Simulation summary

Formula	Symmetry	System	Functional	Remark	Result	measured
MnMoP2	P-3m1, #164	-	WC	-	DOS within ~0.2 eV of E_F 0.474 states/eV per atom; average Fermi velocity 3.953 10⁵ m/s; DOS spin polarization near E_F -2.90 %; maximum atom-resolved spin moment 1.488 μ_B	-
PdFe	Pm-3m, #221	-	r²SCAN	not the ground state	DOS within ~0.2 eV of E_F 1.050 states/eV per atom; DOS spin polarization near E_F -74.44 %; maximum atom-resolved spin moment 3.426 μ_B	PdFe (CuAuI type, P4/mmm): ordered moment 2.85 μB (for Fe)
ZrTiTe4	-	sheet, +1.5% biaxial strain in its plane	LDA	doubtful	DOS within ~0.2 eV of E_F 0.325 states/eV per atom	-
PdPtNi2	P4mm, #99	-	GGA-PBEsol	-	DOS within ~0.2 eV of E_F 1.478 states/eV per atom; average Fermi velocity 2.608 10⁵ m/s; DOS spin polarization near E_F -59.11 %; maximum atom-resolved spin moment 0.815 μ_B	-
NbMoS4	-	sheet, +1.5% uniaxial strain in its plane, at right angles to a shortest lattice vector, other dimensions held	PW91	-	DOS within ~0.2 eV of E_F 0.472 states/eV per atom	-
Ti4AlC2Bi	P-6m2, #187	keeping the Ti4AlC2Sb lattice	r²SCAN	-	DOS within ~0.2 eV of E_F 0.394 states/eV per atom	-
MgSnSTe	P4/mmm, #123	under an applied pressure of 2 GPa	TPSS	-	DOS within ~0.2 eV of E_F 0.087 states/eV per atom	-
V2WTi2C5	R-3m, #166	-	GGA-PBEsol	-	DOS within ~0.2 eV of E_F 0.344 states/eV per atom	-
TiMoS4	P-6m2, #187	-	PBE+D3(BJ)	doubtful	DOS within ~0.2 eV of E_F 0.195 states/eV per atom	-
CaMnIrP2	I-4m2	-	GGA-PBE	-	DOS within ~0.2 eV of E_F 0.441 states/eV per atom	-
HfNb2CN2	P3m1	-	SCAN	-	DOS within ~0.2 eV of E_F 0.391 states/eV per atom	-
AuZr2	I4/mmm, #139	-	LDA	doubtful	DOS within ~0.2 eV of E_F 0.524 states/eV per atom; average Fermi velocity 4.474 10⁵ m/s	-
ordered SnCdS0.5Se1.5	Pm, #6	under an applied pressure of 2 GPa	optB88-vdW	-	DOS within ~0.2 eV of E_F 0.083 states/eV per atom	-
CdAgCu	Imma, #74	-	rev-vdW-DF2	-	DOS within ~0.2 eV of E_F 0.337 states/eV per atom	-
RuPdZnPb	P4mm, #99	biaxial ε_∥ = +1.6%, (001) plane	r²SCAN+rVV10	-	DOS within ~0.2 eV of E_F 0.415 states/eV per atom; average Fermi velocity 4.963 10⁵ m/s; elastic strain energy 5.653 meV atom⁻¹; average in-plane stress (tensile positive) 3.445 GPa	-
NaLaHf2Te6	Amm2, #38	-	r²SCAN	-	DOS within ~0.2 eV of E_F 0.078 states/eV per atom	-